DFT results

DFT (LDA) run on Ti3SnO8 (#12), +2.4% biaxial (001) strain at constant perpendicular cell length (remark: doubtful) finished: ΔE vs. the undeformed cell = 18.89 meV/atom
PBE+D3(BJ) run on GeSiN2O (#8), under biaxial strain of -0.5% in the (001) plane finished: ΔE vs. the undeformed cell = 0.630 meV/atom, mean in-plane stress σ_∥ (positive = tensile) = -1.300 GPa